With r²SCAN, we obtain for the nitrogen interstitial (N(i)) in 4H-carborundum (remark: this charge state isn't settled) a distance from the N atom to its nearest neighbour, C (charge +1) of 1.33 Å. With r²SCAN, we obtain for interstitial N in C (space group Fd-3m) a distance from the N atom to its nearest neighbour, C (charge +1) of 1.26 Å and a distance from the N atom to its nearest neighbour, C (charge -1) of 1.27 Å.